{"formula": "monoclinic HfO2", "sg": "P21/c", "case": "vacancy of O next to a vacancy of O, charge -3, spin 1/2, on the O site with 4 Hf at a mean 2.20 Å and the O site with 4 Hf at a mean 2.20 Å, about Ci symmetry, nucleus: O with 3 Hf at 2.03 to 2.12 Å, 5.14 Å from the atom with the most spin, mean of 2 alike", "xc": "PBEsol on HSE06 geometries", "a_iso(¹⁷O) [MHz]": -1.38, "anisotropic ¹⁷O hyperfine coupling constant b (A∥ = a + 2b) [MHz]": -0.51, "electric quadrupole interaction constant eQV_zz/h of O-17 [MHz]": -0.90, "spin density integrated over the atom's Voronoi cell [electrons]": 0.005}
{"formula": "α-quartz germanium oxide", "sg": "#152", "case": "N-for-O substitution, charge 0, spin 1/2, about C1 symmetry, nucleus: O with 2 Ge at 1.74 Å, 2.85 Å from the atom with the most spin", "xc": "DFT-HSE06", "a_iso(¹⁷O) [MHz]": -3.10, "anisotropic ¹⁷O hyperfine coupling constant b (A∥ = a + 2b) [MHz]": -0.99, "electric quadrupole interaction constant eQV_zz/h of O-17 [MHz]": -7.58, "asymmetry parameter of the electric-field-gradient (EFG) tensor": 0.58, "spin density integrated over the atom's Voronoi cell [electrons]": 0.003, "p contribution to the site's PAW-sphere spin magnetisation [electrons]": 0.002}